Simulation summary

## Ti2NbZn3 in P4/mmm
r2SCAN results
remark: metallic, and in good metals electrons carry most of the heat
κ_el at room temperature from the Wiedemann–Franz relation: 28 W/mK
ratio of bulk modulus to shear modulus: 1.79
longitudinal sound velocity: 5.72 km/s
transverse sound velocity: 3.24 km/s
average sound velocity: 3.60 km/s
Θ_D: 430 K
minimum lattice contribution to the thermal conductivity: 1.1 W/mK

## Hf2Ni in I4/mcm
r2SCAN results
remark: metallic, and in good metals electrons carry most of the heat
κ_el at room temperature from the Wiedemann–Franz relation: 6.5 W/mK
ratio of bulk modulus to shear modulus: 5.85
longitudinal sound velocity: 3.62 km/s
transverse sound velocity: 1.35 km/s
average sound velocity: 1.53 km/s
Θ_D: 175 K
minimum lattice contribution to the thermal conductivity: 0.52 W/mK

## Sc3AlO in Cmmm
r2SCAN results
remark: metallic, and in good metals electrons carry most of the heat
κ_el at room temperature from the Wiedemann–Franz relation: 17 W/mK
ratio of bulk modulus to shear modulus: 1.48
longitudinal sound velocity: 7.43 km/s
transverse sound velocity: 4.43 km/s
average sound velocity: 4.90 km/s
Θ_D: 568 K
minimum lattice contribution to the thermal conductivity: 1.4 W/mK

## BaYAu2 in P4/mmm
r2SCAN results
remark: metallic, and in good metals electrons carry most of the heat
κ_el at room temperature from the Wiedemann–Franz relation: 24 W/mK
ratio of bulk modulus to shear modulus: 2.73
longitudinal sound velocity: 2.97 km/s
transverse sound velocity: 1.47 km/s
average sound velocity: 1.65 km/s
Θ_D: 164 K
minimum lattice contribution to the thermal conductivity: 0.37 W/mK

## Zr5TaSi4 in P4/m
r2SCAN results
remark: metallic, and in good metals electrons carry most of the heat
κ_el at room temperature from the Wiedemann–Franz relation: 31 W/mK
ratio of bulk modulus to shear modulus: 1.45
longitudinal sound velocity: 6.48 km/s
transverse sound velocity: 3.88 km/s
average sound velocity: 4.30 km/s
Θ_D: 486 K
minimum lattice contribution to the thermal conductivity: 1.1 W/mK

## Zr3C2N in I4/mmm
r2SCAN results
remark: metallic, and in good metals electrons carry most of the heat
κ_el at room temperature from the Wiedemann–Franz relation: 47 W/mK
ratio of bulk modulus to shear modulus: 1.32
longitudinal sound velocity: 8.49 km/s
transverse sound velocity: 5.21 km/s
average sound velocity: 5.75 km/s
Θ_D: 734 K
minimum lattice contribution to the thermal conductivity: 1.9 W/mK

## Sc5P4Se in I4/m
r2SCAN results
remark: metallic, and in good metals electrons carry most of the heat
κ_el at room temperature from the Wiedemann–Franz relation: 50 W/mK
ratio of bulk modulus to shear modulus: 1.41
longitudinal sound velocity: 7.25 km/s
transverse sound velocity: 4.38 km/s
average sound velocity: 4.84 km/s
Θ_D: 539 K
minimum lattice contribution to the thermal conductivity: 1.2 W/mK

## Ca5YZn6 in Cmmm
r2SCAN results
remark: metallic, and in good metals electrons carry most of the heat
κ_el at room temperature from the Wiedemann–Franz relation: 29 W/mK
ratio of bulk modulus to shear modulus: 1.45
longitudinal sound velocity: 4.45 km/s
transverse sound velocity: 2.67 km/s
average sound velocity: 2.95 km/s
Θ_D: 305 K
minimum lattice contribution to the thermal conductivity: 0.65 W/mK

## Pd3AuZn4 in P4/mmm
r2SCAN results
remark: metallic, and in good metals electrons carry most of the heat
κ_el at room temperature from the Wiedemann–Franz relation: 88 W/mK
ratio of bulk modulus to shear modulus: 3.76
longitudinal sound velocity: 4.29 km/s
transverse sound velocity: 1.90 km/s
average sound velocity: 2.15 km/s
Θ_D: 263 K
minimum lattice contribution to the thermal conductivity: 0.76 W/mK

## RhPtZnIn in Pmmm
r2SCAN results
remark: metallic, and in good metals electrons carry most of the heat
κ_el at room temperature from the Wiedemann–Franz relation: 100 W/mK
ratio of bulk modulus to shear modulus: 2.63
longitudinal sound velocity: 4.59 km/s
transverse sound velocity: 2.30 km/s
average sound velocity: 2.58 km/s
Θ_D: 309 K
minimum lattice contribution to the thermal conductivity: 0.83 W/mK

## Zr4PdZn in P4/mmm
r2SCAN results
remark: metallic, and in good metals electrons carry most of the heat
electronic thermal conductivity at room temperature from the Wiedemann–Franz law (PBEsol): 20 W/mK
ratio of bulk modulus to shear modulus: 2.40
longitudinal sound velocity: 4.93 km/s
transverse sound velocity: 2.55 km/s
average sound velocity: 2.85 km/s
Θ_D: 312 K
minimum lattice contribution to the thermal conductivity: 0.75 W/mK

## YNiGa4 in Cmcm
r2SCAN results
remark: metallic, and in good metals electrons carry most of the heat
κ_el at room temperature from the Wiedemann–Franz relation: 34 W/mK
ratio of bulk modulus to shear modulus: 1.86
longitudinal sound velocity: 4.89 km/s
transverse sound velocity: 2.73 km/s
average sound velocity: 3.04 km/s
Θ_D: 354 K
minimum lattice contribution to the thermal conductivity: 0.88 W/mK